Computed values

crystal	symmetry	case	method	remark	top zone-centre optical mode [cm^-1]
cubic NiCu	Pm-3m, No. 221	on the lattice of PdCu	DFT-LDA	without LO-TO splitting	189